DFT results

formula  symmetry  system  functional  remark  result
HfZrTi2O8  Pm  -  HSE06  -  theoretical band gap E_g 4.49 eV
TaRuNiCo  Pmmm  -  LDA (VWN)  -  net spin moment 0.16 Bohr magnetons per atom
Na₂TaNbO₆  Fm3̄m  external pressure of 12 GPa  PBEsol  without LO-TO splitting  highest Γ-point phonon frequency 1040 cm^-1
YSc₄GaN₆  P4mm  external pressure of 6 GPa  PET-MAD-S 1.6 (machine-learned potential)  -  cell volume per atom 11.4 Å³/atom
W3Mn3B4  Amm2  -  MACE-MPA-0 (machine-learned potential)  -  lowest zone-centre optic mode frequency (negative when imaginary) 110.7 cm^-1
B2 NiMn  -  -  r2SCAN  -  bulk modulus K 149 GPa
LaHf₂Zr  Pmm2  -  PBEsol  -  DOS within ~0.2 eV of E_F 1.179 states/eV per atom; average Fermi velocity 2.568 10⁵ m/s
HfZrNbS6  P3m1  +2.4% biaxial strain in the (0001) plane, other dimensions held  LDA  -  DOS within ~0.2 eV of E_F 0.323 states/eV per atom
Ga₄Al₂P₃N₃  Pm  -  PBEsol  -  ΔE_f -0.45 eV atom⁻¹
Cd5ZnSSe5  Cm  +2.4% uniaxial strain along [010], other dimensions held  r2SCAN  -  mean distance to the closest neighbouring atom 2.570 Å; shortest Zn nearest-neighbour distance 2.465 Å; longest Zn–X distance (X = first-shell neighbor) 2.554 Å
TaRuIrCo  Pmmm  (100) in-plane biaxial strain of -1%  PBEsol  -  cell volume per atom 13.5 Å³/atom
Sr₂FeNbO₆  P4/mmm  -  LAK  doubtful: it includes the strain energy of another functional's geometry  ΔE_f -2.85 eV atom⁻¹
wurtzite BP  -  +3% [112̄0] uniaxial strain  GFN1-xTB (tight binding)  -  E_strained − E_unstrained 10.83 meV/atom; σ (uniaxial, tension positive) 9.458 GPa
CoPdNi₂  R3m  -  EAM (force field)  -  Hill-averaged shear modulus G_H 60.04 GPa; E_Hill 160.2 GPa; C11 259.6 GPa; C12 119.9 GPa; C13 102.8 GPa; C33 279.1 GPa
GaVC₂  Cm  -  HSEsol  -  theoretical smallest direct gap 1.218 eV
NiZnInSb  P3m1  (0001) in-plane biaxial strain of +1.5%  PBE  -  DOS within ~0.2 eV of E_F 0.400 states/eV per atom; average Fermi velocity 7.582 10⁵ m/s; E_strained − E_unstrained 3.972 meV/atom; mean in-plane stress σ_∥ (positive = tensile) 2.101 GPa